Simulation summary

Task: estimate the DD-RSH-CAM result for Se on Cd's site in CdZn4Se5 (space group R3m).
Answer: ε(2+/1+) − Ev 0.40 eV, Ec − ε(2+/1+) 2.05 eV, ε(1+/0) − Ev 0.69 eV, Ec − ε(1+/0) 1.76 eV, ε(0/2-) − Ev 2.03 eV and Ec − ε(0/2-) 0.43 eV

Q: What does r2SCAN meta-GGA give for BaBi₂Nb₂O₉ (BBN) (space group I4/mmm)?
A: The E_f is -2.45 eV per atom.

Q: What does r2SCAN with HSE06 band edges give for a Sb vacancy (V_Sb) in half-Heusler PtTbSb (remark: further charges may be stable)?
A: The zero-phonon line for electron capture in charge state +1 is 0.63 eV, the relaxation energy for electron capture in charge state +1 is 0.05 eV, the Eem (radiative e⁻ capture, initial charge +1) is 0.58 eV and the emission FWHM at 300 K for electron capture in charge state +1 is 0.12 eV.

Q: What does r2SCAN with HSE06 band edges give for antisite Ag on the Zn sublattice (Ag_Zn) in kesterite ZnAg₂GeSe₄ (remark: further charges may be stable)?
A: The unpaired-spin count for q = 0 is 1 and the unpaired-spin count for q = -1 is 0.00.

Q: What does r2SCAN meta-GGA give for InPtLa (112̄1) (space group P6̄2m) (2 Pt termination above 2 La)?
A: The work function Φ is 3.27 eV.

Q: What does r2SCAN with HSE06 band edges give for an O vacancy (V_O) in AlGaO₃ (space group Pna2₁) (4a site at (0.15, 0.83, 0.82)) (remark: further charges may be stable)?
A: The emission bandwidth at 300 K for hole capture by a center of charge +1 is 0.81 eV.

Task: estimate the r2SCAN meta-GGA result for Lu₂Sr₃O₆ (1 0 1) (space group I4/mmm) (O termination above Lu, from the bulk band edges).
Answer: E_vac − E_CBM 1.01 eV

Q: What does r2SCAN meta-GGA give for a self-trapped hole in Ta2FePtSn2 (space group I-42d) (remark: no self-trapped carrier was found)?
A: The energy gain of the trapped state over the delocalized state is 0.00 eV.

Q: What does HSE06 hybrid DFT give for Mg on La's site in monoclinic LaTaO4 (space group P21/c)?
A: The ε(2+/1+) − Ev is 0.84 eV, the Ec − ε(2+/1+) is 4.19 eV, the ε(1+/1-) − Ev is 1.09 eV and the Ec − ε(1+/1-) is 3.93 eV.

Q: What does r2SCAN+U give for MnBaB₂O₅ (1 0 0) (space group P2₁/c) (O termination above Ba)?
A: The calculated surface gap is 2.52 eV.

Q: What does r2SCAN+rVV10 give for a random solid solution of GaTe₁₋ₓSeₓ (x = 0.636) (space group P6₃/mmc)?
A: The alloy formation energy relative to the end members is 13.4 meV per atom, the symmetric Margules parameter W is 0.116 eV per shared site, the ρ is 5.14 g/cm^3 and the relative volume deviation from Vegard's law is 1.0 %.

Q: What does r2SCAN meta-GGA give for a (1 0 0)-oriented surface of LaGe (lanthanum monogermanide) (space group Cmcm) (LaGe termination above LaGe)?
A: The surface energy per unit area is 1.32 J/m^2.

Q: What does r2SCAN meta-GGA give for Ti₂ZrScAs₂ (1 0 3) (space group I4mm) (half a layer of As termination above Ti, As and Sc)?
A: The work function Φ is 3.90 eV.

Task: estimate the r2SCAN meta-GGA result for RuFe₃Sr₄O₁₂ (0 0 1) (space group P4/mmm) (Fe₂O₄ termination above Sr₂O₂).
Answer: work function Φ 5.98 eV

Q: What does r2SCAN+rVV10 with HSE06 band edges give for antisite Cd on the Te sublattice (Cd_Te) in ordered Mg₀.₂₅Cd₀.₇₅Te (space group I4̄2m) (at the allowed chemical potentials that minimize its formation energy) (remark: further charges may be stable)?
A: The energy of defect formation with the Fermi level at the gap centre is 2.27 eV.

Task: estimate the HSE06 hybrid DFT result for vanadium on the Nb site in wolframite-type indium orthoniobate.
Answer: ε(1-/2-) − Ev 3.72 eV and Ec − ε(1-/2-) 1.15 eV

Task: estimate the r2SCAN meta-GGA result for Al₇Ag₂Sr₃ (101̄1) (space group R3̄m) (Sr termination above Al, Sr and Ag and, on the other side, Al termination above Sr and Ag).
Answer: mean specific surface energy 0.87 J/m^2 and directionally averaged mean tensile surface stress f 0.9 N/m

Q: What does r2SCAN meta-GGA give for the (011) surface of Ti6Mn5Si (space group Pmmn) (ending in Si over 2 Ti)?
A: The local magnetic moment of the topmost Ti atoms is 0.98 μB.

Task: estimate the r2SCAN meta-GGA result for Cs₄B₉S₉ (0 0 1) (space group P1̄) (Cs termination above S).
Answer: surface energy per unit area 0.16 J/m^2

Q: What does r2SCAN with HSE06 band edges give for Er on the La site (Er_La) in orthorhombic TiLa₂O₅ (4c site (0.1, 0.25, 0.22), most favorable growth conditions for this defect) (remark: further charges may be stable)?
A: The energy of defect formation with the Fermi level at the gap centre is 0.40 eV.

Task: estimate the r2SCAN with HSE06 band edges result for Al on Hf's site in Sr7Hf(BO3)6 (space group R-3) (remark: further charges may be stable).
Answer: emission FWHM at 300 K for electron capture in charge state 0 0.81 eV

Task: estimate the HSE06 hybrid DFT result for VBiCaO₅ (0 0 1) (space group Pbca) (O termination above O, from the bulk band edges).
Answer: E_vac − E_VBM 7.71 eV

Task: estimate the DD-RSH-CAM result for an O vacancy (V_O) in Ruddlesden–Popper Ti₂Nd₂O₅S₂ (8g site at (0, 0.5, 0.1)) (remark: further charges may be stable; 4f levels left out).
Answer: ε(2+/1+) − Ev 1.77 eV, Ec − ε(2+/1+) 0.98 eV, ε(1+/0) − Ev 2.32 eV and Ec − ε(1+/0) 0.43 eV

Q: What does r2SCAN+rVV10 with HSE06 band edges give for antisite Te on the Se sublattice (Te_Se) in Cd₂Mg₂Te₃Se (space group C2) (at the allowed chemical potentials that minimize its formation energy) (remark: Its formation energy is below zero at every Fermi level, so either the crystal takes up this defect in bulk, or a competing phase that would limit it isn't listed)?
A: The energy of defect formation with the Fermi level at the gap centre is -0.25 eV.